DFT results

Calculations on tetragonal Au$_2$CmBr$_5$ (I4/m) with r²SCAN+rVV10 yield an enthalpy of formation of -0.98 eV/atom. Calculations on tetragonal CoNiPt$_2$ intermetallic (P4/mmm) with r2SCAN yield an enthalpy of formation of -0.13 eV/atom. Calculations on orthorhombic manganese molybdenum oxide (Mn$_2$MoO$_6$) (Pbcn) with r2SCAN yield a K$_0$ of 141 GPa. With r²SCAN+U, we obtain for triclinic chromium vanadium oxide (CrV$_3$O$_7$) (P$\bar{1}$) (remark: the magnetic order is undecided) a largest atom-resolved magnetic moment of 2.42 Bohr magnetons, a saturation magnetisation μ_0M_s of 0.74 T and a min(E$_{non}$-FM) − E$_{FM}$ of 0.0 meV per magnetic atom. With r²SCAN+rVV10, we obtain for monoclinic magnesium aluminum selenide (MgAl$_2$Se$_4$) (Pm) a mean atomic volume of 25.2 Å^3/atom. Calculations on orthorhombic HfMoRu intermetallic (Pnma) with r2SCAN yield a theoretical E$_{gap}$ of 0.00 eV. Calculations on the (211) surface of Co2TiGe (Fm-3m) with r2SCAN yield an E$_{vac}$ − E$_F$ of 3.90 eV. With r²SCAN+U, we obtain for Ba3Ni2O5 (P4/nmm) a mean atomic volume of 16.1 Å^3/atom.